PBE+D3(BJ) predicts that YPbPI2 (space group P-6m2) (at 2 GPa) (remark: without LO-TO splitting) has a top zone-centre optical mode of 373 1/cm.